First-principles data

Within DFT (PBEsol), tetragonal ordered Ba0.5Sr0.5Fe2Se4 (space group P4/m, tetragonal) (remark: not the ground state; doubtful: the cell and its end members may not have kept one structure) is found to have a mixing enthalpy with respect to I4/m BaFe2Se4 and I4/m SrFe2Se4 of 0.779 meV atom⁻¹.